{"formula": "Ag3FeV2O8", "sg": "No. 15", "xc": "HSE06", "electronic permittivity": 4.91, "refractive index": 2.22, "birefringence": 0.014, "reflectance below the gap": 0.143, "electronic polarisability [Å³ per formula unit]": 24.3}
{"formula": "manganese bromide", "sg": "No. 164", "xc": "HSE06", "electronic permittivity": 3.68, "refractive index": 1.92, "birefringence": 0.154, "reflectance below the gap": 0.099, "electronic polarisability [Å³ per formula unit]": 9.07}